First-principles data

formula  symmetry  system  functional  remark  formation energy [eV/atom]
C4 Ta4 Ti1  No. 87  -  r2SCAN  -  -0.82
Co6 Fe1 Mn1 Ni6  No. 174  -  SevenNet-0 (machine-learned potential)  -  0.01
Co2 La2 Mg3  No. 12  -  r2SCAN  -  -0.01
Al3 As4 Ga4 In1 Sb4  No. 8  -  PET-OMAD-S (machine-learned potential)  -  -0.04
Fe1 Ge1 Hf1  No. 139  -  optB86b-vdW  doubtful: it includes the strain energy of another functional's geometry  -0.52
ordered Sb$_{2}$Se$_{0.5}$Te$_{2.5}$  No. 44  -  AM05  doubtful: it includes the strain energy of another functional's geometry  -0.01
Cu5 Ni3  No. 65  -  HSE06  -  0.12
Hf3 S3 Se5 Ti1  No. 6  -  PET-MAD-S 1.6+D3(BJ) (machine-learned potential)  -  -1.61
Co2 Cr9 Ir1  No. 71  -  MACE-MPA-0 (machine-learned potential)  -  0.09
C6 Mo1 N2 Ti6 V1  No. 6  -  GAM  doubtful: it includes the strain energy of another functional's geometry  -0.34
Ba2 Ge1 O2 Te2  No. 11  -  PBEsol  -  -1.77
Cs2 I6 Th1  No. 225  -  r2SCAN  -  -1.82
Ca3 Hf1 N6 Zr2  No. 12  -  PET-OMat-S (machine-learned potential)  -  -1.61
CaNi4Ga6  P-6m2  -  PET-OMat-S (machine-learned potential)  -  -0.40
Cu8 Sb1  No. 139  -  PBEsol  -  0.05
Au1 Hf4 N2 Zn1  No. 187  -  PBEsol  -  -1.10
Ag5 Au7  No. 12  -  PET-OMAD-S (machine-learned potential)  -  -0.04
Ba3 Co1 O8 Sr1 Ti1  No. 38  -  PBEsol  -  -2.62
As5 Ga3 In3 P1  No. 1  -  r2SCAN  -  -0.40
Ge1 La1 O1 Rh1  No. 129  -  MS0  doubtful: it includes the strain energy of another functional's geometry  -2.07
N3 W1 Y1  No. 12  -  HSE06  -  -0.98
Hf2SnSiO8  Imm2  -  PBEsol  -  -2.85
Ag5 Cu1  No. 123  -  PBEsol  -  0.03
Ni2AlSiGe2  P1  -  PBEsol  -  -0.40
Cu3 Ga2 Mg1  No. 194  -  PBEsol  -  -0.13
As2 La1 Pt2 Sr1  No. 164  -  AM05  doubtful: it includes the strain energy of another functional's geometry  -1.13
B2 C2 Fe1 Mn3  No. 6  -  PBEsol  -  -0.13
Mo2 Se6 W1  No. 8  two-dimensional crystal, 1L  MACE-MPA-0+D3(BJ) (machine-learned potential)  -  -0.57
Al5 Fe1  No. 51  -  HSE06  doubtful: it includes the strain energy of another functional's geometry  0.03
La1 Sn6 V6  No. 191  -  HSE06  doubtful: it includes the strain energy of another functional's geometry  -0.28
O5 Ta1 V1  No. 62  -  HSE06  doubtful: it includes the strain energy of another functional's geometry  -2.76
Ga1 La6 Sb2  No. 189  -  r²SCAN+D3(BJ)-ATM+SOC  doubtful: it includes the strain energy of another functional's geometry  -0.86